DFT results

| formula | case | theory | remark | result |
|---|---|---|---|---|
| process MoH2F3(g) + e⁻ → MoHF3(g) + H⁺(g) + 2e⁻ | - | PBE0-D3(BJ)//ωB97X-D3(BJ) | not checked against measurements | thermochemical threshold energy at 0 K 15.31 eV |
| the gas-phase dissociative ionization e⁻ + SiOCl(OH) → SiCl(OH) + O⁺ + 2 e⁻ | - | CCSD(T)//ωB97X-D3(BJ) | not checked against measurements | thermochemical threshold energy at 0 K 19.04 eV |
| gas-phase reaction Zr(OMe)4 + HF → ZrF(OMe)3 + MeOH | - | r2SCAN-D4//PBE0-D3(BJ) | not checked against measurements | reaction enthalpy at 298 K -51.6 kJ/mol |
| amorphous Ta2O5 surface bearing 4.7 OH groups per nm² | reaction [C4H9S]* + Ru(tmm)(CO)3 → [C4H9S]Ru(tmm)(CO)2* + CO (Ru(tmm)(CO)3 = tricarbonyl(trimethylenemethane)ruthenium) at a full inhibitor layer of butanethiol (bound by BuSH + OH* → C4H9S* + H2O; 3.1 per nm²), 1.27 nm² periodic slab, gas held at 10 Pa | transition-state theory on rev-vdW-DF2//r2SCAN+rVV10 | not checked against measurements; an unconfirmed saddle; one patch of a glass that a learned potential made; the slab has a lower form; with estimated vibrations | log10 of the rate constant of the reaction from the adsorbed state in s⁻¹ (250 °C) -6.0 |
| gas-phase dissociative electron attachment e⁻ + Co(CO)(NO)(NCMe) → Co(NO)(NCMe)⁻ + CO | NCMe: acetonitrile | ωB97M-V//ωB97X-D3(BJ) | not checked against measurements; spin-contaminated | thermochemical threshold energy at 0 K 0.20 eV |
| gaseous OsI2 | name: osmium diiodide | ωB97M-V//ωB97X-D3(BJ) | not checked against measurements; unsure, as CCSD(T) disagrees | vertical ionization energy 8.98 eV |
| the gas-phase dissociative electron attachment e⁻ + Mg(NMe2)(OH) → Mg(OH)⁻ + NMe2 | - | r2SCAN-D4//ωB97X-D3(BJ) | not checked against measurements | thermochemical threshold energy at 0 K 1.54 eV |
| clean Ru(0001) | band of the in-plane vibration of H bonded to three Ru (the lower in wavenumber of 2 such; one mode per cell) at the reacting site before the step Me* + H* → CH4 (earlier: CH4 dissociates at a bond to H), A_cell = 1.0 nm² | rev-vdW-DF2 | not checked against measurements | infrared intensity (per cell, field normal to the surface) 0.3 km/mol |
| tetragonal rutile SnO2 | point defect Mo_Sn, each chemical potential set to the energy per atom of the pure element | HSE06 | a hybrid suits this metal reservoir poorly; not checked against measurements | formation energy with Fermi level in mid gap -1.54 eV; most stable charge with Fermi level in mid gap 1 e; formation energy with Fermi level at valence band top (charge +2) -4.13 eV; formation energy with Fermi level at valence band top (charge +1) -2.97 eV; formation energy with Fermi level at valence band top (charge 0) -0.28 eV |
| amorphous Si3N4 with surface densities of 4.3 NH2 and 4.3 NH per nm² | MoCl5 adsorbed on a full inhibitor layer of butylamine (bound by BuNH2 → C4H11N*; 1.7 per nm²), less one molecule per cell,, slab cell with a surface area of 1.16 nm² | optB88-vdW//r2SCAN+rVV10 | not checked against measurements; a better pose may have been missed; one patch of a glass that a learned potential made; the slab has a lower form | molecular adsorption energy (negative if bound) -1.98 eV |
| amorphous InGaZnO4 | O atom (bonded to 2 In and 2 Ga; 3.06 Å from the defect) at an O vacancy (charge 0; the missing O was bonded to 1 In, 1 Ga and 1 Zn; nearest metals In at 1.4 Å, Ga at 1.6 Å, Zn at 2.3 Å, Zn at 2.8 Å and Zn at 3.0 Å) | HSE06 on r2SCAN geometries | such values missed their lab check; a learned potential made the glass | quadrupole coupling C_Q of ¹⁷O -1.90 MHz |
| layered hexagonal (held flat) AlN with La on 8.33% of the cation sites | clamped to the wurtzite phase's (0001) plane at 0% biaxial strain, one quasi-random Al44La4N48 cell | r2SCAN+rVV10 | - | volume per cation site 20.82 Å³; c/a ratio 1.496; mean in-plane stress (positive if tensile) -24.0 GPa |